Simulation summary

Compound & Case & Functional & Remark & a-axis high-frequency permittivity ε∞ & ε∞ along b & High-frequency dielectric constant along c \\
\hline
a (110) superlattice of perovskite SrTiO3 and SrHfO3 & 2 and 2 cation planes in turn, stress-free, space group Pc, pseudocubic axes a ≤ b & GGA-PBEsol & the same calculation in PBEsol on the r2SCAN+rVV10 structure missed its lab check & 5.14 & 5.14 & 4.87 \\